Calculated properties

| crystal | case | method | remark | B 1s core-electron binding energy (CEBE) from the adsorbate-free substrate's vacuum level on a scale anchored to one measured line [eV] |
|---|---|---|---|---|
| (101) surface of α-cristobalite SiO$_2$ with a single-silanol density of 4.9 nm⁻² | B atom (bonded to 3 F, and to O of the surface) of intact adsorbed BF3, 0.61 nm⁻² coverage | PBEsol ΔSCF on r2SCAN+rVV10 geometries | its lab check passed, but had no case like this | 200.53 |